Simulation summary

r2SCAN+rVV10//rev-vdW-DF2 run on reaction Sc(Me-amd)3(g) + 3 Al(CH3)3(g) → Al3Sc(s) + 3 CH3CHNCH3(g) + 9/2 C2H4(g) + 3 HCN(g) + 6 H2(g), Me-amd: N,N'-dimethylacetamidinate (remark: this method missed its lab check, putting depositions too far uphill) finished: electronic energy of reaction = 14.14 eV, reaction free energy ΔG(T = 200 °C, p_i = 1 bar for each gas) = 5.38 eV, reaction free energy ΔG(T = 300 °C, p_i = 1 bar for each gas) = 3.86 eV, reaction free energy ΔG(T = 400 °C, p_i = 1 bar for each gas) = 2.34 eV
RPBE//rev-vdW-DF2 run on reaction IrCp(CO)2(g) + Al(CH3)3(g) + H2(g) → IrAl(s) + CpH(g) + 1/3 C2H2(g) + 2 CO(g) + 7/3 CH4(g) (remark: this method missed its lab check, putting depositions too far uphill) finished: electronic energy of reaction = -1.19 eV, reaction free energy ΔG(T = 200 °C, p_i = 1 bar for each gas) = -2.63 eV, reaction free energy ΔG(T = 300 °C, p_i = 1 bar for each gas) = -2.93 eV, reaction free energy ΔG(T = 400 °C, p_i = 1 bar for each gas) = -3.22 eV
optB88-vdW//rev-vdW-DF2 run on reaction RuOF4(g) + 2 NH3(g) → Ru(s) + N2(g) + H2O(g) + 4 HF(g) (remark: this method missed its lab check, putting depositions too far uphill) finished: electronic energy of reaction = -2.82 eV, reaction free energy ΔG(T = 200 °C, p_i = 1 bar for each gas) = -4.94 eV, reaction free energy ΔG(T = 300 °C, p_i = 1 bar for each gas) = -5.34 eV, reaction free energy ΔG(T = 400 °C, p_i = 1 bar for each gas) = -5.75 eV
r2SCAN+rVV10//rev-vdW-DF2 run on conversion of one MoI₄(g) with 2 CH₃OH(g) to Mo(s), releasing 2 HCHO(g) and 4 HI(g) (remark: this method missed its lab check, putting depositions too far uphill) finished: electronic energy of reaction = 4.02 eV, reaction free energy ΔG(T = 200 °C, p_i = 1 bar for each gas) = 1.56 eV, reaction free energy ΔG(T = 300 °C, p_i = 1 bar for each gas) = 1.19 eV, reaction free energy ΔG(T = 400 °C, p_i = 1 bar for each gas) = 0.81 eV
optB88-vdW//rev-vdW-DF2 run on reaction Ni(tmeda)Cl2(g) + 2 SiH4(g) → NiSi(s) + tmeda(g) + SiCl2(g) + 4 H2(g), tmeda: tetramethylethylenediamine (remark: this method missed its lab check, putting depositions too far uphill) finished: electronic energy of reaction = -0.45 eV, reaction free energy ΔG(T = 200 °C, p_i = 1 bar for each gas) = -2.64 eV, reaction free energy ΔG(T = 300 °C, p_i = 1 bar for each gas) = -3.03 eV, reaction free energy ΔG(T = 400 °C, p_i = 1 bar for each gas) = -3.44 eV
optB88-vdW//rev-vdW-DF2 run on the reaction CoH(PF3)4(g) + AlH(CH3)2(g) → CoAl(s) + 4 PF3(g) + 2 CH4(g) (remark: this method missed its lab check, putting depositions too far uphill) finished: electronic energy of reaction = -0.80 eV, reaction free energy ΔG(T = 200 °C, p_i = 1 bar for each gas) = -3.47 eV, reaction free energy ΔG(T = 300 °C, p_i = 1 bar for each gas) = -4.01 eV, reaction free energy ΔG(T = 400 °C, p_i = 1 bar for each gas) = -4.53 eV
optB88-vdW//rev-vdW-DF2 run on reaction Rh(MeCp)(chd)(g) + 9/4 (CH3)3CNH2(g) → Rh(s) + 75/8 C2H4(g) + 9/4 HCN(g), chd: 1,3-cyclohexadiene (remark: this method missed its lab check, putting depositions too far uphill) finished: electronic energy of reaction = 9.73 eV, reaction free energy ΔG(T = 200 °C, p_i = 1 bar for each gas) = 2.15 eV, reaction free energy ΔG(T = 300 °C, p_i = 1 bar for each gas) = 0.75 eV, reaction free energy ΔG(T = 400 °C, p_i = 1 bar for each gas) = -0.63 eV
optB88-vdW//rev-vdW-DF2 run on reaction 3 Ir(EtCp)(cod)(g) + 5/3 Si3H8(g) → Ir3Si5(s) + 3 cyclo[C(CHCH3)CHCHCHCH](g) + 3 CHCCCH(g) + 6 C2H2(g) + 103/6 H2(g), cod: 1,5-cyclooctadiene (remark: this method missed its lab check, putting depositions too far uphill) finished: electronic energy of reaction = 25.74 eV, reaction free energy ΔG(T = 200 °C, p_i = 1 bar for each gas) = 5.14 eV, reaction free energy ΔG(T = 300 °C, p_i = 1 bar for each gas) = 1.58 eV, reaction free energy ΔG(T = 400 °C, p_i = 1 bar for each gas) = -2.03 eV
r2SCAN+rVV10//rev-vdW-DF2 run on the reaction W(C6H6)2(g) + 2 SiH3CH3(g) → WSi2(s) + 7 C2H2(g) + 5 H2(g) (remark: this method missed its lab check, putting depositions too far uphill) finished: electronic energy of reaction = 15.35 eV, reaction free energy ΔG(T = 200 °C, p_i = 1 bar for each gas) = 7.98 eV, reaction free energy ΔG(T = 300 °C, p_i = 1 bar for each gas) = 6.66 eV, reaction free energy ΔG(T = 400 °C, p_i = 1 bar for each gas) = 5.32 eV
RPBE//rev-vdW-DF2 run on reaction Co(CO)3(NO)(g) + 9/4 SiH3Cl(g) → CoSi2(s) + 1/4 SiCl2(g) + 3 CO(g) + 7/4 HCl(g) + NH3(g) + H2O(g) (remark: this method missed its lab check, putting depositions too far uphill) finished: electronic energy of reaction = -0.31 eV, reaction free energy ΔG(T = 200 °C, p_i = 1 bar for each gas) = -2.40 eV, reaction free energy ΔG(T = 300 °C, p_i = 1 bar for each gas) = -2.87 eV, reaction free energy ΔG(T = 400 °C, p_i = 1 bar for each gas) = -3.33 eV
optB88-vdW//rev-vdW-DF2 run on reaction 2 Ni2Si(s) + Si2H6(g) → 4 NiSi(s) + 3 H2(g) (remark: not checked against measurements) finished: electronic energy of reaction = -1.09 eV, reaction free energy ΔG(T = 200 °C, p_i = 1 bar for each gas) = -2.03 eV, reaction free energy ΔG(T = 300 °C, p_i = 1 bar for each gas) = -2.20 eV, reaction free energy ΔG(T = 400 °C, p_i = 1 bar for each gas) = -2.38 eV
optB88-vdW//rev-vdW-DF2 run on the reaction Ti(CH3)2Cp2(g) + 2/3 Si3H8(g) → TiSi2(s) + 12/5 CpH(g) + 52/15 H2(g) (remark: this method missed its lab check, putting depositions too far uphill) finished: electronic energy of reaction = 1.24 eV, reaction free energy ΔG(T = 200 °C, p_i = 1 bar for each gas) = -1.46 eV, reaction free energy ΔG(T = 300 °C, p_i = 1 bar for each gas) = -1.95 eV, reaction free energy ΔG(T = 400 °C, p_i = 1 bar for each gas) = -2.44 eV